Calculated properties

When Ga3 Nb2 Pd3 [#21] is calculated with r²SCAN (remark: doubtful: the cell and its end members may not have kept one structure), the energy of mixing ΔE_mix (reference states: NbPd3 and NbGa3, both in space group I4/mmm) is 96.25 meV per atom.